Simulation summary

DFT-r2SCAN run on TiGaSbO₆ in P4₂nm finished: shear modulus = 114 GPa, Young's modulus = 291 GPa, ν = 0.28, calculated density = 5.81 g/cm^3, bulk modulus of elasticity = 218 GPa, A^U = 1.2
DFT-r2SCAN run on Y4CuAu3 in Pmm2 finished: shear modulus = 14.2 GPa, Young's modulus = 40.3 GPa, ν = 0.42, calculated density = 9.00 g/cm^3, bulk modulus of elasticity = 83.7 GPa, A^U = 27
DFT-r2SCAN run on Cu₃RhCa₂Ge₄ in P4̄m2 finished: shear modulus = 30.9 GPa, Young's modulus = 83.5 GPa, ν = 0.35, calculated density = 6.34 g/cm^3, bulk modulus of elasticity = 92.1 GPa, A^U = 0.09
DFT-r2SCAN run on CaPt2Zn3 in P6/mmm finished: shear modulus = 36.2 GPa, Young's modulus = 98.3 GPa, ν = 0.36, calculated density = 9.86 g/cm^3, bulk modulus of elasticity = 114 GPa, A^U = 0.08
r2SCAN+rVV10 run on BaSrIrGa in R3m finished: shear modulus = 7.6 GPa, Young's modulus = 20.9 GPa, ν = 0.37, calculated density = 5.89 g/cm^3, bulk modulus of elasticity = 23.1 GPa, A^U = 4.8
r2SCAN+rVV10 run on Re₂O₄Cl₅ in P1 finished: shear modulus = 6.7 GPa, Young's modulus = 17.2 GPa, ν = 0.28, calculated density = 4.28 g/cm^3, bulk modulus of elasticity = 12.5 GPa, A^U = 1.1
DFT-r2SCAN run on In₃Au₂Ba₂ in C2/m finished: shear modulus = 16.4 GPa, Young's modulus = 43.9 GPa, ν = 0.34, calculated density = 8.30 g/cm^3, bulk modulus of elasticity = 43.8 GPa, A^U = 0.32
r2SCAN+U run on Mo₂Ba₅O₁₀ in Cc finished: shear modulus = 29.9 GPa, Young's modulus = 79.5 GPa, ν = 0.33, calculated density = 6.04 g/cm^3, bulk modulus of elasticity = 74.8 GPa, A^U = 0.32
DFT-r2SCAN run on Ca2PdCuN in P4/mmm finished: shear modulus = 45.9 GPa, Young's modulus = 116 GPa, ν = 0.26, calculated density = 4.92 g/cm^3, bulk modulus of elasticity = 79.0 GPa, A^U = 0.59
r2SCAN+rVV10 run on Bi₂InBa in P4/mmm finished: shear modulus = 21.0 GPa, Young's modulus = 53.5 GPa, ν = 0.27, calculated density = 8.54 g/cm^3, bulk modulus of elasticity = 39.5 GPa, A^U = 0.23
r2SCAN+U run on Ca3Mg2Fe(CO3)6 in P-1 finished: shear modulus = 42.4 GPa, Young's modulus = 111 GPa, ν = 0.31, calculated density = 3.01 g/cm^3, bulk modulus of elasticity = 94.8 GPa, A^U = 1.6
DFT-r2SCAN run on ZnZr₃O in Cmcm finished: shear modulus = 81.3 GPa, Young's modulus = 205 GPa, ν = 0.26, calculated density = 6.96 g/cm^3, bulk modulus of elasticity = 143 GPa, A^U = 0.32